DFT results

ordered In₀.₅Ga₀.₅Se (space group R3m, No. 160), light: sun, lifetime: 1, gap: HSE06, bands: semilocal | a photovoltaic cell's simulation (drift-diffusion, with HSE06's gap and AMSET on r²SCAN's bands) | solar cell efficiency 15.1 % | Voc under sunlight 0.61 V | short-circuit current per unit incident power under solar illumination 334 mA/W | J–V curve fill factor under solar irradiation 74 %
In2GaTe4Br (space group C2), light: sun, lifetime: 1, gap: HSE06, bands: semilocal | a photovoltaic cell's simulation (drift-diffusion, with HSE06's gap and AMSET on r²SCAN's bands) | solar cell efficiency 18.0 % | Voc under sunlight 0.95 V | short-circuit current per unit incident power under solar illumination 234 mA/W | J–V curve fill factor under solar irradiation 81 %
AgMg₂InTe₄ (space group I4̄, No. 82), light: sun, lifetime: 1, gap: HSE06, bands: semilocal | a photovoltaic cell's simulation (drift-diffusion, with HSE06's gap and AMSET on r²SCAN's bands) | solar cell efficiency 17.7 % | Voc under sunlight 1.01 V | short-circuit current per unit incident power under solar illumination 217 mA/W | J–V curve fill factor under solar irradiation 81 %
Ag₂MgSnSe₄ (space group I4̄2m, No. 121) | a photovoltaic cell's simulation (drift-diffusion, with HSE06's gap and AMSET on r²SCAN's bands) | solar cell efficiency 12.1 % | J–V curve fill factor under solar irradiation 67 % | short-circuit current per unit incident power under solar illumination 461 mA/W | Voc under sunlight 0.39 V
AgZn₂InSe₄ (space group I4̄, No. 82), light: sun, lifetime: 1, gap: HSE06, bands: semilocal | a photovoltaic cell's simulation (drift-diffusion, with HSE06's gap and AMSET on r²SCAN's bands) | solar cell efficiency 18.7 % | Voc under sunlight 0.76 V | short-circuit current per unit incident power under solar illumination 315 mA/W | J–V curve fill factor under solar irradiation 78 %
Zn₄In₂AsPTe₄ (space group Pmm2, No. 25), light: sun, lifetime: 1, gap: HSE06, bands: semilocal | a photovoltaic cell's simulation (drift-diffusion, with HSE06's gap and AMSET on r²SCAN's bands) | solar cell efficiency 19.1 % | Voc under sunlight 0.84 V | short-circuit current per unit incident power under solar illumination 286 mA/W | J–V curve fill factor under solar irradiation 79 %